Calculated properties

LaZrSi (No. 129), point defect Nb(Zr), 1/8 substitution / PET-OMat-S (machine-learned potential) / energy of substitution: 0.19 eV
ordered Cd0.75Hg0.25Se0.5Te0.5 (No. 6), point defect Cl(Se) (next to 3 Cd and 1 Hg), 1/8 substitution / DFT-HSE06 / energy of substitution: 0.11 eV
ordered Cd0.25Hg0.5Zn0.25S (No. 121), point defect Ga(Zn), 1/4 substitution / DFT-PBEsol / energy of substitution: 0.57 eV
Nb5Si3 (No. 69), point defect Sb(Si) (site 3 of 3), 1/12 substitution / r²SCAN+SOC (remark: doubtful: it includes the strain energy of another functional's geometry) / energy of substitution: 2.67 eV
Cd5ZnS6 (No. 146), point defect Cl(S) (site 4 of 4), 1/12 substitution / DFT-r2SCAN / energy of substitution: 0.93 eV
Zn2In3 (No. 194), point defect Hg(In) (10-fold site), 1/18 substitution / DFT (LDA) (remark: doubtful: it includes the strain energy of another functional's geometry) / energy of substitution: 0.01 eV
ordered Rb0.5Na0.5PbAs (No. 156), point defect Bi(Pb) (site 2 of 2), 1/8 substitution / DFT (LDA) (remark: doubtful) / energy of substitution: 0.48 eV
KIrS2 (R3m), Se substituting for S (site 1 of 2), 1 in 14 / DFT-r2SCAN / energy of substitution: 0.38 eV
D03 Fe3Ga (No. 225), point defect Ge(Ga), 1/8 substitution / TM (remark: doubtful: it includes the strain energy of another functional's geometry) / energy of substitution: -0.24 eV
HfZrMoN3 (P63mc), O substituting for N (next to 3 Hf and 3 Mo), 1 in 24 / SOGGA (remark: doubtful: it includes the strain energy of another functional's geometry) / energy of substitution: -1.04 eV
AgSbTe2 (I41/amd), Pb substituting for Sb, 1 in 8 / DFT-r2SCAN (remark: doubtful) / energy of substitution: -0.75 eV
LiZrPdIn (F-43m), Pb substituting for In, 1 in 8 / DFT-r2SCAN / energy of substitution: 0.84 eV
pyrite PtN2, point defect Ta(Pt), 1/8 substitution / DFT-PBEsol / energy of substitution: -0.03 eV
half-Heusler MgNiSb (F-43m), Ag substituting for Mg, 1 in 8 / DFT-HSE06 / energy of substitution: 1.44 eV
BaTiO3 (C2221), Br substituting for O (site 5 of 5), 1 in 18 / DFT-HSE06 (remark: doubtful: it includes the strain energy of another functional's geometry) / energy of substitution: 4.68 eV
BaSn2F5I (Pmma), S substituting for F (site 3 of 3), 1 in 20 / GAM (remark: doubtful: it includes the strain energy of another functional's geometry) / energy of substitution: 5.07 eV